First-principles data

Q: What does LC-ωPBE-D3(BJ)/SMD//B3LYP-D4 give for the oxidation of the Si-Si bond in the silicon cluster model SiF₃-SiH₃ by aqueous H₂O₂/HCl (3 further explicit waters, etchant at 1 mol/L, its parts already together, multistep oxidation) (remark: this method missed its lab check; the change with temperature is unreliable)?
A: The common logarithm of the transition-state theory (TST) rate per bond per second with 1 molar pre-associated etchant at 80 °C is 0.1.

Q: What does r²SCAN-D4/SMD//B3LYP-D4 give for the breaking of the germanium–germanium bond in GeH(GeH₃)₂-GeH₃ (a molecular model of germanium) by the OH⁻ anion with the N(CH₃)₄⁺ cation in water (3 further explicit waters, etchant at 1 mol/L, its parts already together, direct path with no adduct) (remark: this method missed its lab check; the change with temperature is unreliable; ωB97M-V's barriers for Ge and SiGe are far above those from measured etch rates)?
A: The common logarithm of the transition-state theory (TST) rate per bond per second with 1 molar pre-associated etchant at 80 °C is -2.8.

Task: estimate the LC-ωPBE-D3(BJ)/SMD//B3LYP-D4 result for F⁻-assisted H₂O₂ oxidation of the Si–H bond in Si(SiH₃)F₂-H in water (Si cluster model) (3 further explicit waters, etchant at 1 mol/L, its parts already together, multistep oxidation) (remark: this method missed its lab check; the change with temperature is unreliable).
Answer: common logarithm of the transition-state theory (TST) rate per bond per second with 1 molar pre-associated etchant at 80 °C -1.5

Q: What does PBE0-D3(BJ)/SMD//B3LYP-D4 give for Si–Si bond rupture in aqueous medium with F⁻ as the etching species (silicon represented by the cluster Si(SiH₃)(OH)₂–SiH₃) (2 further explicit waters, etchant at 1 mol/L, associative path) (remark: this method missed its lab check; the change with temperature is unreliable)?
A: The log10(k_Eyring/s⁻¹) per bond at 80 °C with 1 mol/L etchant is 6.1.

Q: What does ωB97M-V/C-PCM//B3LYP-D4 give for the wet-etch step in which aqueous F⁻ breaks the Nb-N bond of NbO(OH)₂-NHNbO(OH)₂ (a surface cluster model of surface-oxidized niobium nitride) (3 further explicit waters, etchant at 1 mol/L, a path on which the metal first binds the new group) (remark: this method missed its lab check; the change with temperature is unreliable; the metal has fewer neighbors than in many solids, so may react far more easily than its film; the metal may hold too few waters; ωB97M-V's barriers on metals are below measured ones; forms with a further bridge, which can be much lower, were left out)?
A: The log10(k_Eyring/s⁻¹) per bond at 80 °C with 1 mol/L etchant is 10.6.

Q: What does LC-ωPBE-D3(BJ)/SMD//B3LYP-D4 give for the aqueous-phase F⁻ attack that cleaves the Si–N bond of the SiN_x model cluster SiF₃-NHSiF₃ (3 further explicit waters, etchant at 1 mol/L, associative path) (remark: this method missed its lab check; the change with temperature is unreliable; ωB97M-V's Si-N barriers are far below those from measured etch rates)?
A: The log10(k_Eyring/s⁻¹) per bond at 80 °C with 1 mol/L etchant is 4.6.

Task: estimate the ωB97M-V/C-PCM//B3LYP-D4 result for Si–Ge bond cleavage in SiF₃-Ge(SiH₃)₃ (a cluster model of SiGe) by HF in aqueous solution (3 further explicit waters, etchant at 1 mol/L, associative path) (remark: this method missed its lab check; the change with temperature is unreliable; B3LYP-D4 and ωB97M-V disagree, so the saddle may be misplaced; ωB97M-V's barriers for Ge and SiGe are far above those from measured etch rates).
Answer: log10(k_Eyring/s⁻¹) per bond at 80 °C with 1 mol/L etchant -0.4

Task: estimate the LC-ωPBE-D3(BJ)/SMD//B3LYP-D4 result for the reaction of the SiO₂ model cluster Si(OSiH₃)(OH)F-OSiH₃ with OH⁻ and N(CH₃)₄⁺ in water that breaks the Si–O bond (3 further explicit waters, etchant at 1 mol/L, its parts already together, associative path) (remark: this method missed its lab check; the change with temperature is unreliable).
Answer: common logarithm of the transition-state theory (TST) rate per bond per second with 1 molar pre-associated etchant at 80 °C 3.3

Q: What does PBE0-D3(BJ)/SMD//B3LYP-D4 give for the edge-site Si(OH)₂-Si bond of a Si10 cluster model of H-terminated Si(100), oxidized in water by H₂O₂ + F⁻ (3 further explicit waters, etchant at 1 mol/L, its parts already together, multistep oxidation) (remark: this method missed its lab check; the change with temperature is unreliable)?
A: The common logarithm of the transition-state theory (TST) rate per bond per second with 1 molar pre-associated etchant at 80 °C is 3.2.

Task: estimate the r²SCAN-D4/SMD//B3LYP-D4 result for the aqueous cleavage of the Si-O bond of Si(OH)₂-O in the ring Si(OH)₂O(SiH₂O)₄ (a cluster model of SiO₂) by H₃PO₄ with H₃O⁺ (3 further explicit waters, etchant at 1 mol/L, its parts already together, associative path) (remark: this method missed its lab check; the change with temperature is unreliable).
Answer: common logarithm of the transition-state theory (TST) rate per bond per second with 1 molar pre-associated etchant at 80 °C 1.5 and common logarithm of the transition-state theory (TST) rate per bond per second with 1 molar pre-associated etchant at 160 °C 1.4

Task: estimate the PBE0-D3(BJ)/SMD//B3LYP-D4 result for the aqueous cleavage of the Ge-Ge bond of Ge(GeH3)(OH)2-GeH3 (a cluster model of germanium) by HF (no further explicit waters, etchant at 1 mol/L, direct path with no adduct) (remark: this method missed its lab check; the change with temperature is unreliable; ωB97M-V's barriers for Ge and SiGe are far above those from measured etch rates).
Answer: log10(k_Eyring/s⁻¹) per bond at 80 °C with 1 mol/L etchant -13.5

Task: estimate the LC-ωPBE-D3(BJ)/SMD//B3LYP-D4 result for the aqueous Si(OSiH₃)(OH)F-OSiH₃ + H₂PO₄⁻ reaction (Si–O cleavage, SiO₂ cluster model) (3 further explicit waters, etchant at 1 mol/L, associative path) (remark: this method missed its lab check; the change with temperature is unreliable).
Answer: log10(k_Eyring/s⁻¹) per bond at 80 °C with 1 mol/L etchant 6.2 and log10(k_Eyring/s⁻¹) per bond at 160 °C with 1 mol/L etchant 5.5

Task: estimate the r²SCAN-D4/SMD//B3LYP-D4 result for neutral Si–O bond hydrolysis in SiF₃–OSiH₃ (SiO₂ cluster model) in water (4 further explicit waters, in pure water, associative path) (remark: this method missed its lab check; the change with temperature is unreliable).
Answer: log10 of the Eyring rate constant per bond (s⁻¹) in pure water at 80 °C 7.1 and log10 of the Eyring rate constant per bond (s⁻¹) in pure water at 160 °C 6.6

Task: estimate the LC-ωPBE-D3(BJ)/SMD//B3LYP-D4 result for the aqueous cleavage of the Ti-N bond of Ti(OH)3-NHTi(OH)3 (a cluster model of the oxidised surface of a nitride of Ti) by oxalic acid (3 further explicit waters, etchant at 1 mol/L, a path on which the metal first binds the new group) (remark: this method missed its lab check; the change with temperature is unreliable; the metal has fewer neighbors than in many solids, so may react far more easily than its film; the metal may hold too few waters; ωB97M-V's barriers on metals are below measured ones; forms with a further bridge, which can be much lower, were left out).
Answer: log10(k_Eyring/s⁻¹) per bond at 80 °C with 1 mol/L etchant 7.9

Q: What does PBE0-D3(BJ)/SMD//B3LYP-D4 give for the aqueous cleavage of the Ga-N bond of Ga(NH2)2(NH3)-NHGa(NH2)2(NH3) (a cluster model of GaN) by H3PO4 (3 further explicit waters, etchant at 1 mol/L, a path on which the metal first binds the new group) (remark: this method missed its lab check; the change with temperature is unreliable; the metal has fewer neighbors than in many solids, so may react far more easily than its film; the metal may hold too few waters; ωB97M-V's barriers on metals are below measured ones; forms with a further bridge, which can be much lower, were left out)?
A: The log10(k_Eyring/s⁻¹) per bond at 80 °C with 1 mol/L etchant is 7.0 and the log10(k_Eyring/s⁻¹) per bond at 160 °C with 1 mol/L etchant is 8.2.

Task: estimate the ωB97M-V/C-PCM//B3LYP-D4 result for the aqueous cleavage of the Si-N bond of Si(NH2)2(OH)-NHSiH3 (a cluster model of silicon nitride) by HF (6 further explicit waters, etchant at 1 mol/L, associative path) (remark: this method missed its lab check; the change with temperature is unreliable; probably overstates the barrier, as another protonated group would leave first; ωB97M-V's Si-N barriers are far below those from measured etch rates).
Answer: log10(k_Eyring/s⁻¹) per bond at 80 °C with 1 mol/L etchant 7.2

Q: What does LC-ωPBE-D3(BJ)/SMD//B3LYP-D4 give for the aqueous cleavage of the Si-H bond of Si(OSiH3)(SiH3)2-H (a cluster model of silicon's native oxide) by water (helped by NH3) (3 further explicit waters, etchant at 1 mol/L, associative path) (remark: this method missed its lab check; the change with temperature is unreliable)?
A: The log10(k_Eyring/s⁻¹) per bond at 80 °C with 1 mol/L etchant is 1.6.

Task: estimate the r²SCAN-D4/SMD//B3LYP-D4 result for the Ge-Ge bond of the germanium cluster model GeH(GeH₃)(OH)-GeH₃ undergoing oxidation by H₂O₂ plus F⁻ in aqueous solution (3 further explicit waters, etchant at 1 mol/L, its parts already together, one-step oxidation) (remark: this method missed its lab check; the change with temperature is unreliable; ωB97M-V's barriers for Ge and SiGe are far above those from measured etch rates).
Answer: common logarithm of the transition-state theory (TST) rate per bond per second with 1 molar pre-associated etchant at 80 °C -2.6

Q: What does r²SCAN-D4/SMD//B3LYP-D4 give for the aqueous hydrolysis of the Si–N bond in the silicon nitride cluster model Si(OH)₃–N(SiH₃)₂, assisted by acetic acid (3 further explicit waters, etchant at 1 mol/L, associative path) (remark: this method missed its lab check; the change with temperature is unreliable; ωB97M-V's Si-N barriers are far below those from measured etch rates)?
A: The log10(k_Eyring/s⁻¹) per bond at 80 °C with 1 mol/L etchant is 0.4.

Q: What does ωB97M-V/C-PCM//B3LYP-D4 give for neutral Si–O bond hydrolysis in Si(OSiH₃)(OH)₂–OSiH₃ (SiO₂ cluster model) in water (1 further explicit water, in pure water, associative path) (remark: this method missed its lab check; the change with temperature is unreliable)?
A: The log10 of the Eyring rate constant per bond (s⁻¹) in pure water at 80 °C is -5.3 and the log10 of the Eyring rate constant per bond (s⁻¹) in pure water at 160 °C is -3.7.

Q: What does r²SCAN-D4/SMD//B3LYP-D4 give for the aqueous cleavage of the Al-P bond of Al(OH)2(H2O)-PH2 (a cluster model of AlP) by water (3 further explicit waters, in pure water, hydrolysis) (remark: this method missed its lab check; the change with temperature is unreliable; the metal has fewer neighbors than in many solids, so may react far more easily than its film; the metal may hold too few waters; ωB97M-V's barriers on metals are below measured ones)?
A: The log10 of the Eyring rate constant per bond (s⁻¹) in pure water at 80 °C is 5.8 and the log10 of the Eyring rate constant per bond (s⁻¹) in pure water at 160 °C is 7.0.

Task: estimate the PBE0-D3(BJ)/SMD//B3LYP-D4 result for the Si-Si bond-breaking attack of HF₂⁻(aq) on the Si(OH)₃-Si(SiH₃)₃ cluster model of silicon (3 further explicit waters, etchant at 1 mol/L, associative path) (remark: this method missed its lab check; the change with temperature is unreliable).
Answer: log10(k_Eyring/s⁻¹) per bond at 80 °C with 1 mol/L etchant 3.8

Task: estimate the LC-ωPBE-D3(BJ)/SMD//B3LYP-D4 result for the aqueous cleavage of the Si-N bond of Si(OPO(OH)2)(OH)2-NHSiH3 (a cluster model of nitride in phosphoric acid) by two HF (3 further explicit waters, etchant at 1 mol/L, its parts already together, associative path) (remark: this method missed its lab check; the change with temperature is unreliable; ωB97M-V's Si-N barriers are far below those from measured etch rates).
Answer: common logarithm of the transition-state theory (TST) rate per bond per second with 1 molar pre-associated etchant at 80 °C 7.1

Q: What does PBE0-D3(BJ)/SMD//B3LYP-D4 give for the Si-Si bond-breaking attack of OH⁻(aq) on the Si(SiH₃)₂(OH)-SiH₃ cluster model of silicon (6 further explicit waters, etchant at 1 mol/L, associative path) (remark: this method missed its lab check; the change with temperature is unreliable)?
A: The log10(k_Eyring/s⁻¹) per bond at 80 °C with 1 mol/L etchant is 4.6.

Q: What does r²SCAN-D4/SMD//B3LYP-D4 give for the wet-chemical oxidation of the Ge-Ge bond in a GeH(OH)₂-GeH₃ cluster representing germanium by aqueous ClO⁻ (3 further explicit waters, etchant at 1 mol/L, multistep oxidation) (remark: this method missed its lab check; the change with temperature is unreliable; only the oxidant's O transfer was searched, and its Cl transfer may be much faster; ωB97M-V's barriers for Ge and SiGe are far above those from measured etch rates)?
A: The log10(k_Eyring/s⁻¹) per bond at 80 °C with 1 mol/L etchant is 5.1.

Task: estimate the LC-ωPBE-D3(BJ)/SMD//B3LYP-D4 result for the aqueous cleavage of the Zr-O bond of ZrF3-OZr(OH)3 (a cluster model of ZrO2) by OH⁻ (3 further explicit waters, etchant at 1 mol/L, hydrolysis) (remark: this method missed its lab check; the change with temperature is unreliable; the metal has fewer neighbors than in many solids, so may react far more easily than its film; the metal may hold too few waters; ωB97M-V's barriers on metals are below measured ones; forms with a further bridge, which can be much lower, were left out).
Answer: log10(k_Eyring/s⁻¹) per bond at 80 °C with 1 mol/L etchant 3.2

Q: What does LC-ωPBE-D3(BJ)/SMD//B3LYP-D4 give for the aqueous cleavage of the In-N bond of In(OH)2(H2O)-NHIn(OH)2(H2O) (a cluster model of InN) by HCl (3 further explicit waters, etchant at 1 mol/L, its parts already together, a path on which the metal first binds the new group) (remark: this method missed its lab check; the change with temperature is unreliable; the metal has fewer neighbors than in many solids, so may react far more easily than its film; the metal may hold too few waters; ωB97M-V's barriers on metals are below measured ones; forms with a further bridge, which can be much lower, were left out)?
A: The common logarithm of the transition-state theory (TST) rate per bond per second with 1 molar pre-associated etchant at 80 °C is 3.7.

Q: What does PBE0-D3(BJ)/SMD//B3LYP-D4 give for the aqueous cleavage of the Al-O bond of [AlF2(H2O)3-OH2]⁺ by water (3 further explicit waters, in pure water, water exchange) (remark: this method missed its lab check; the change with temperature is unreliable; ωB97M-V's barriers on metals are below measured ones)?
A: The log10 of the Eyring rate constant per bond (s⁻¹) in pure water at 80 °C is 7.5.

Task: estimate the r²SCAN-D4/SMD//B3LYP-D4 result for the aqueous cleavage of the Si-Si bond of Si(OH)3-SiH2PH2 (a cluster model of phosphorus-doped silicon) by F⁻ (3 further explicit waters, etchant at 1 mol/L, associative path) (remark: this method missed its lab check; the change with temperature is unreliable).
Answer: log10(k_Eyring/s⁻¹) per bond at 80 °C with 1 mol/L etchant 4.7

Task: estimate the PBE0-D3(BJ)/SMD//B3LYP-D4 result for the aqueous SiF₃-Ge(SiH₃)₃ + OH⁻ reaction (Si–Ge cleavage, SiGe cluster model) (3 further explicit waters, etchant at 1 mol/L, associative path) (remark: this method missed its lab check; the change with temperature is unreliable; rough, as its top isn't a saddle; ωB97M-V's barriers for Ge and SiGe are far above those from measured etch rates).
Answer: log10(k_Eyring/s⁻¹) per bond at 80 °C with 1 mol/L etchant 5.7

Q: What does LC-ωPBE-D3(BJ)/SMD//B3LYP-D4 give for the Si-Si bond oxidation of Si(OH)₃-Si(OH)₃ (silicon cluster model) by H₂O₂ in aqueous solution (3 further explicit waters, etchant at 1 mol/L, multistep oxidation) (remark: this method missed its lab check; the change with temperature is unreliable)?
A: The log10(k_Eyring/s⁻¹) per bond at 80 °C with 1 mol/L etchant is -5.0.

Q: What does r²SCAN-D4/SMD//B3LYP-D4 give for the aqueous cleavage of the Ge-Ge bond of GeH2(GeH3)-GeH3 (a cluster model of germanium) by F⁻ (no further explicit waters, etchant at 1 mol/L, direct path with no adduct) (remark: this method missed its lab check; the change with temperature is unreliable; rough, as its top isn't a saddle; with so few waters the barrier may be far off; ωB97M-V's barriers for Ge and SiGe are far above those from measured etch rates)?
A: The log10(k_Eyring/s⁻¹) per bond at 80 °C with 1 mol/L etchant is 3.9.